[PBEsol] CaIrNi (space group C2/m), neutral Ca vacancy, 36-atom cell: mean density of states in a window of roughly ±0.4 eV centred on EF = 0.823 states/eV per atom
[HSE06] Nb3AlC (space group Cmcm, orthorhombic), Al_Nb× (15-fold site), 30-atom supercell: mean density of states in a window of roughly ±0.4 eV centred on EF = 0.355 states/eV per atom
[r2SCAN+rVV10] Ru7CoAl8 (space group Cmmm, orthorhombic): mean density of states in a window of roughly ±0.4 eV centred on EF = 0.690 states/eV per atom
[r2SCAN+rVV10] LaFe3Ge2 (space group P63/mmc), neutral O interstitial, 36-atom cell (remark: doubtful: the cell's symmetry or starting geometry may have kept it from a lower structure): mean density of states in a window of roughly ±0.4 eV centred on EF = 0.587 states/eV per atom
[PBEsol] ordered Hf2BiSb0.5As0.5 (space group P-3m1, trigonal): mean density of states in a window of roughly ±0.4 eV centred on EF = 0.320 states/eV per atom
[BEEF-vdW] LaIrSiN (space group P4/nmm), Sb substituting for Si, 1 in 8: mean density of states in a window of roughly ±0.4 eV centred on EF = 0.329 states/eV per atom
[r2SCAN] Rh2Ga2Ge (space group P-3m1, trigonal), Vac_Ge×, 30-atom supercell: mean density of states in a window of roughly ±0.4 eV centred on EF = 0.512 states/eV per atom
[WC] Fe13Co2Pt (space group P4/mmm, tetragonal), Ni_Fe (site 4 of 4), x_Ni = 7.69%: mean density of states in a window of roughly ±0.4 eV centred on EF = 0.730 states/eV per atom, spin polarization near EF = -44.66 %, total spin moment ms of the cell = 36.92 μB, maximum site-projected spin moment = 2.732 μB
[r2SCAN] Sr2Fe3O3S2 (space group Pbam), N substituting for S, 1 in 8: mean density of states in a window of roughly ±0.4 eV centred on EF = 0.215 states/eV per atom, spin polarization near EF = -89.08 %, total spin moment ms of the cell = 49 μB, maximum site-projected spin moment = 3.612 μB
[r2SCAN] Au4Al3 (space group I4/mmm, tetragonal), H_i×, 35-atom supercell: mean density of states in a window of roughly ±0.4 eV centred on EF = 0.178 states/eV per atom
[PBEsol] Co3Si (space group P63/mmc), Ga substituting for Si, 1 in 6: mean density of states in a window of roughly ±0.4 eV centred on EF = 1.364 states/eV per atom, spin polarization near EF = -42.70 %, total spin moment ms of the cell = 17.09 μB, maximum site-projected spin moment = 1.049 μB
[WC] Ti2CrIr (space group P4/mmm): mean density of states in a window of roughly ±0.4 eV centred on EF = 0.763 states/eV per atom